## cubic Rb3CoH6 (Fm-3m)
N12 results
G_Hill: 13.53 GPa
Young's modulus (Voigt–Reuss–Hill average): 33.80 GPa
elastic tensor component C11: 43.59 GPa
elastic tensor component C12: 11.80 GPa
elastic tensor component C44: 12.16 GPa

## Zr2As2Te (Immm)
PET-OMat-S (machine-learned potential) results
G_Hill: 36.29 GPa
Young's modulus (Voigt–Reuss–Hill average): 89.85 GPa
Poisson's ratio ν_H in the Hill approximation: 0.238
polycrystalline longitudinal elastic wave velocity v_l: 4.260 km s⁻¹
transverse acoustic velocity v_T in polycrystalline form: 2.499 km s⁻¹
Debye temperature (elastic): 277.4 K

## monoclinic Au3Cu4In2 (C2/m)
SevenNet-l3i5 (machine-learned potential) results
G_Hill: 13.72 GPa
Young's modulus (Voigt–Reuss–Hill average): 39.53 GPa
Poisson's ratio ν_H in the Hill approximation: 0.440
polycrystalline longitudinal elastic wave velocity v_l: 3.231 km s⁻¹
transverse acoustic velocity v_T in polycrystalline form: 1.057 km s⁻¹
Debye temperature (elastic): 141.7 K

## rhombohedral ordered LiLuPdSn0.5Si0.5 (R3m), with the lattice vectors of Li2Lu2Pd2SiGe
PET-OMat-S (machine-learned potential) results
G_Hill: 53.42 GPa
Young's modulus (Voigt–Reuss–Hill average): 139.4 GPa
elastic tensor component C11: 204.9 GPa
elastic tensor component C12: 84.52 GPa
elastic tensor component C13: 66.16 GPa
elastic tensor component C33: 226.3 GPa

## hexagonal Mn3SnGe2 (P6/mmm)
GGA-PBEsol results
G_Hill: 88.52 GPa
Young's modulus (Voigt–Reuss–Hill average): 220.2 GPa
elastic tensor component C11: 281.4 GPa
elastic tensor component C12: 93.57 GPa
elastic tensor component C13: 72.59 GPa
elastic tensor component C33: 251.8 GPa

## cubic MgNbOsAl (F-43m)
vdW-DF results
G_Hill: 68.41 GPa
Young's modulus (Voigt–Reuss–Hill average): 179.6 GPa
elastic tensor component C11: 204.9 GPa
elastic tensor component C12: 136.8 GPa
elastic tensor component C44: 108.8 GPa

## cubic CoPSe (cobalt phosphoselenide) (P2_13), with the lattice vectors of CoPS
GGA-PBEsol results
G_Hill: 148.4 GPa
Young's modulus (Voigt–Reuss–Hill average): 371.7 GPa
elastic tensor component C11: 514.9 GPa
elastic tensor component C12: 117.9 GPa
elastic tensor component C44: 122.0 GPa

## tetragonal MnGe4S5 (I4)
PET-OMat-S (machine-learned potential) results
remark: not the ground state
G_Hill: 14.45 GPa
Young's modulus (Voigt–Reuss–Hill average): 37.76 GPa
elastic tensor component C11: 93.20 GPa
elastic tensor component C12: 11.90 GPa
elastic tensor component C13: 3.64 GPa
elastic tensor component C33: 71.87 GPa

## rhombohedral Sc4RhAu2Ga (R-3m)
MACE-MPA-0 (machine-learned potential) results
G_Hill: 34.62 GPa
Young's modulus (Voigt–Reuss–Hill average): 91.56 GPa
elastic tensor component C11: 137.9 GPa
elastic tensor component C12: 65.29 GPa
elastic tensor component C13: 52.91 GPa
elastic tensor component C33: 155.0 GPa

## GaB3NPAs2 (Cm)
GFN1-xTB (tight binding) results
G_Hill: 84.64 GPa
Young's modulus (Voigt–Reuss–Hill average): 211.8 GPa
Poisson's ratio ν_H in the Hill approximation: 0.251
H_V (empirical estimate): 12.78 GPa
polycrystalline longitudinal elastic wave velocity v_l: 7.274 km s⁻¹
transverse acoustic velocity v_T in polycrystalline form: 4.193 km s⁻¹

## monoclinic CuHgAlTe3 (Cm)
GGA-PBEsol results
G_Hill: 20.68 GPa
Young's modulus (Voigt–Reuss–Hill average): 54.70 GPa
Poisson's ratio ν_H in the Hill approximation: 0.323
polycrystalline longitudinal elastic wave velocity v_l: 3.513 km s⁻¹
transverse acoustic velocity v_T in polycrystalline form: 1.798 km s⁻¹

## orthorhombic NiAu2 (Cmcm)
EAM (force field) results
G_Hill: 36.25 GPa
Young's modulus (Voigt–Reuss–Hill average): 101.0 GPa
maximum zone-centre vibrational frequency of the computational cell: 172.5 cm-1
energy per atom referenced to the I4/mmm atomic arrangement: 6.024 meV atom⁻¹
Poisson's ratio ν_H in the Hill approximation: 0.393
polycrystalline longitudinal elastic wave velocity v_l: 3.528 km s⁻¹

## Zn2BiSbO6 (R-3)
PET-OMat-S (machine-learned potential) results
G_Hill: 45.55 GPa
Young's modulus (Voigt–Reuss–Hill average): 122.5 GPa
elastic tensor component C11: 235.6 GPa
elastic tensor component C12: 113.4 GPa
elastic tensor component C13: 90.96 GPa
elastic tensor component C33: 155.7 GPa

## hexagonal LuNi3Si2 (P6/mmm)
MACE-MPA-0 (machine-learned potential) results
G_Hill: 90.06 GPa
Young's modulus (Voigt–Reuss–Hill average): 227.7 GPa
elastic tensor component C11: 261.7 GPa
elastic tensor component C12: 96.55 GPa
elastic tensor component C13: 102.2 GPa
elastic tensor component C33: 330.1 GPa

## tetragonal ordered Au3In0.5Al0.5 (P4/mmm)
MACE-MPA-0 (machine-learned potential) results
G_Hill: 6.48 GPa
Young's modulus (Voigt–Reuss–Hill average): 19.09 GPa
elastic tensor component C11: 121.7 GPa
elastic tensor component C12: 112.1 GPa
elastic tensor component C13: 105.8 GPa
elastic tensor component C33: 129.4 GPa

## trigonal WTiSi3C5 (P3m1)
PET-OMat-S (machine-learned potential) results
G_Hill: 82.69 GPa
Young's modulus (Voigt–Reuss–Hill average): 216.4 GPa
elastic tensor component C11: 319.5 GPa
elastic tensor component C12: 97.03 GPa
elastic tensor component C13: 120.6 GPa
elastic tensor component C33: 389.1 GPa

## rhombohedral FeCo2Ni2 (R3m)
MACE-MPA-0 (machine-learned potential) results
G_Hill: 85.03 GPa
Young's modulus (Voigt–Reuss–Hill average): 221.0 GPa
elastic tensor component C11: 324.1 GPa
elastic tensor component C12: 125.3 GPa
elastic tensor component C13: 98.89 GPa
elastic tensor component C33: 360.9 GPa

## hexagonal V4C2InSn (P-6m2)
GGA-PBEsol results
G_Hill: 101.7 GPa
Young's modulus (Voigt–Reuss–Hill average): 254.6 GPa
elastic tensor component C11: 299.2 GPa
elastic tensor component C12: 94.19 GPa
elastic tensor component C13: 114.2 GPa
elastic tensor component C33: 290.2 GPa

## rhombohedral Cd7S2Se2Te3 (R3m)
Stillinger-Weber (force field) results
G_Hill: 25.93 GPa
Young's modulus (Voigt–Reuss–Hill average): 66.07 GPa
elastic tensor component C11: 82.84 GPa
elastic tensor component C12: 30.85 GPa
elastic tensor component C13: 29.66 GPa
elastic tensor component C33: 93.01 GPa

## SrPdAs (P-6m2), on the lattice of BaPdAs
PET-MAD-S 1.6 (machine-learned potential) results
G_Hill: 22.02 GPa
Young's modulus (Voigt–Reuss–Hill average): 57.75 GPa
elastic tensor component C11: 105.3 GPa
elastic tensor component C12: 64.01 GPa
elastic tensor component C13: 18.46 GPa
elastic tensor component C33: 72.53 GPa

## rhombohedral Pd3Sb2Sn3 (R-3m)
PET-OMAD-S (machine-learned potential) results
G_Hill: 14.83 GPa
Young's modulus (Voigt–Reuss–Hill average): 41.97 GPa
elastic tensor component C11: 88.30 GPa
elastic tensor component C12: 69.45 GPa
elastic tensor component C13: 92.44 GPa
elastic tensor component C33: 140.6 GPa

## orthorhombic Ca2CoO3 (Immm)
PET-OMat-S (machine-learned potential) results
G_Hill: 64.98 GPa
Young's modulus (Voigt–Reuss–Hill average): 164.1 GPa
Poisson's ratio ν_H in the Hill approximation: 0.263
polycrystalline longitudinal elastic wave velocity v_l: 6.989 km s⁻¹
transverse acoustic velocity v_T in polycrystalline form: 3.965 km s⁻¹
Debye temperature (elastic): 565.1 K

## Hf4BP3 (Pm-3m)
SevenNet-0 (machine-learned potential) results
G_Hill: 49.03 GPa
Young's modulus (Voigt–Reuss–Hill average): 131.1 GPa
elastic tensor component C11: 266.7 GPa
elastic tensor component C12: 67.70 GPa
elastic tensor component C44: 29.22 GPa
Poisson's ratio ν_H in the Hill approximation: 0.337

## cubic Mn2CoMg (F-43m)
MACE-MPA-0 (machine-learned potential) results
remark: not the ground state
G_Hill: 44.94 GPa
Young's modulus (Voigt–Reuss–Hill average): 118.2 GPa
elastic tensor component C11: 130.9 GPa
elastic tensor component C12: 93.84 GPa
elastic tensor component C44: 80.09 GPa
Poisson's ratio ν_H in the Hill approximation: 0.315